DFT results

Formula & System & Method & Remark & Lattice thermal conductivity κ$_{L}$ at room temperature including only the force-constant perturbation of the defect [W/m-K] \\
\hline
β-silicon carbide & lanthanum on the carbon site (La$_\text{C}$), 1×10²⁰ cm⁻³ defects in the +3 charge state, La displaced from the lattice site on relaxation, without phonon–carrier scattering & PBEsol (partly with r²SCAN force constants) + T-matrix and Boltzmann transport & the same calculation in r2SCAN missed its lab check on dopants that give free carriers; the defect's scattering is probably a little low; may not be converged in the phonon mesh; from a small supercell, whose images affect the defect strongly & 176 \\